Calculated properties

Within HSE, Sr2BiI in No. 166 is found to have an elastic constant C13 of 12.93 GPa, an elastic constant C33 of 29.28 GPa, an elastic constant C44 of 11.55 GPa, a Poisson's ratio (Hill average) of 0.258, a longitudinal speed of sound in a polycrystal of 2.726 km/s and a transverse speed of sound in a polycrystal of 1.558 km/s. Within GGA-PBEsol, MgSc2HfO6 in No. 148 is found to have an elastic constant C13 of 44.69 GPa, an elastic constant C33 of 143.8 GPa, an elastic constant C44 of 44.10 GPa, a Poisson's ratio (Hill average) of 0.254, a longitudinal speed of sound in a polycrystal of 6.434 km/s and a transverse speed of sound in a polycrystal of 3.696 km/s. Within GGA-PBEsol, Mg4Zn2S3Te3 in No. 156 is found to have an elastic constant C13 of 30.83 GPa, an elastic constant C33 of 81.35 GPa, an elastic constant C44 of 13.22 GPa, a Poisson's ratio (Hill average) of 0.341, a longitudinal speed of sound in a polycrystal of 4.407 km/s and a transverse speed of sound in a polycrystal of 2.166 km/s. Within GGA-PBEsol, Mn2Al2Si in No. 164 is found to have an elastic constant C13 of 48.27 GPa, an elastic constant C33 of 281.2 GPa, an elastic constant C44 of 80.77 GPa, a largest spin moment on one atom of 1.643 μB, a Poisson's ratio (Hill average) of 0.296 and a longitudinal speed of sound in a polycrystal of 7.010 km/s.